Calculated properties

According to PET-MAD-S 1.6 (machine-learned potential), LaSTeTl (R3m, #160) has a second-order elastic constant C44 of 11.79 GPa, an isotropic Poisson ratio (VRH) of 0.278, a longitudinal sound speed in the polycrystalline material of 2.661 km s⁻¹, a transverse sound velocity v_t of the polycrystalline aggregate of 1.476 km s⁻¹ and a θ_D from elastic constants of 151.3 K.
According to PET-OMat-S (machine-learned potential), LaRu2Sb2 (I4/mmm, #139) has a second-order elastic constant C44 of 38.70 GPa, an isotropic Poisson ratio (VRH) of 0.310, a longitudinal sound speed in the polycrystalline material of 4.260 km s⁻¹, a transverse sound velocity v_t of the polycrystalline aggregate of 2.237 km s⁻¹ and a θ_D from elastic constants of 264.7 K.
According to GGA-PBEsol, C2Mo4SiZn (P-6m2, #187) has a second-order elastic constant C44 of 143.6 GPa, an isotropic Poisson ratio (VRH) of 0.277, a longitudinal sound speed in the polycrystalline material of 6.729 km s⁻¹, a transverse sound velocity v_t of the polycrystalline aggregate of 3.735 km s⁻¹ and a θ_D from elastic constants of 530.0 K.
According to MACE-MPA-0 (machine-learned potential), InS6Y3 (R3, #146) has a second-order elastic constant C44 of 24.98 GPa, an isotropic Poisson ratio (VRH) of 0.346, a longitudinal sound speed in the polycrystalline material of 5.038 km s⁻¹, a transverse sound velocity v_t of the polycrystalline aggregate of 2.445 km s⁻¹ and a θ_D from elastic constants of 280.4 K.
At the PET-OMAD-S (machine-learned potential) level, HfN6NbTi4 (P4/mmm, #123) shows a second-order elastic constant C44 of 105.3 GPa, an isotropic Poisson ratio (VRH) of 0.259, a longitudinal sound speed in the polycrystalline material of 7.683 km s⁻¹, a transverse sound velocity v_t of the polycrystalline aggregate of 4.381 km s⁻¹ and a θ_D from elastic constants of 674.5 K.
According to PET-MAD-S 1.6 (machine-learned potential), Au3LiY4 (P4/mmm, #123) has a second-order elastic constant C44 of 26.05 GPa, an isotropic Poisson ratio (VRH) of 0.313, a longitudinal sound speed in the polycrystalline material of 3.453 km s⁻¹, a transverse sound velocity v_t of the polycrystalline aggregate of 1.802 km s⁻¹ and a θ_D from elastic constants of 209.4 K.
According to MACE-MPA-0 (machine-learned potential), AgZn2Zr3 (P4mm, #99) has a second-order elastic constant C44 of 57.19 GPa, an isotropic Poisson ratio (VRH) of 0.333, a longitudinal sound speed in the polycrystalline material of 4.287 km s⁻¹, a transverse sound velocity v_t of the polycrystalline aggregate of 2.145 km s⁻¹ and a θ_D from elastic constants of 267.1 K.
According to PET-OMAD-S (machine-learned potential), tetragonal ZrOS (P4/nmm) has a second-order elastic constant C44 of 93.46 GPa, an isotropic Poisson ratio (VRH) of 0.281, a longitudinal sound speed in the polycrystalline material of 7.186 km s⁻¹, a transverse sound velocity v_t of the polycrystalline aggregate of 3.970 km s⁻¹ and a θ_D from elastic constants of 554.2 K.
According to MACE-MPA-0 (machine-learned potential), NiPd2Sn4 (R-3m, #166) has a second-order elastic constant C44 of 37.95 GPa, an isotropic Poisson ratio (VRH) of 0.355, a longitudinal sound speed in the polycrystalline material of 3.769 km s⁻¹, a transverse sound velocity v_t of the polycrystalline aggregate of 1.787 km s⁻¹ and a θ_D from elastic constants of 216.7 K.
At the MACE-MPA-0 (machine-learned potential) level, AlHfPd2 (P4/mmm, #123) shows a second-order elastic constant C44 of 60.89 GPa and an isotropic Poisson ratio (VRH) of 0.368.
According to SevenNet-0 (machine-learned potential), Hg5Se4Te (R3m, #160) has a second-order elastic constant C44 of 7.60 GPa, an isotropic Poisson ratio (VRH) of 0.401, a longitudinal sound speed in the polycrystalline material of 2.607 km s⁻¹, a transverse sound velocity v_t of the polycrystalline aggregate of 1.059 km s⁻¹ and a θ_D from elastic constants of 112.4 K.
At the PET-OMat-S (machine-learned potential) level, PbSc3 (P63/mmc, #194) shows a second-order elastic constant C44 of 38.07 GPa, an isotropic Poisson ratio (VRH) of 0.258, a longitudinal sound speed in the polycrystalline material of 4.104 km s⁻¹, a transverse sound velocity v_t of the polycrystalline aggregate of 2.344 km s⁻¹ and a θ_D from elastic constants of 269.6 K.